Calculated properties

[DD-r2SCAN] monoclinic HfO2, carbon incorporated on the oxygen sublattice, O sublattice position coordinated by 3 Hf atoms, mean separation 2.08 Å, total spin magnetization 1 μB (charge state +5), 0 μB (charge state +4) (remark: it has rearranged away from the named sites; one charge is never the lowest (negative U); the host also self-traps holes; such values missed their lab check): Franck-Condon photoionization energy for hole release from charge +5 = 4.96 eV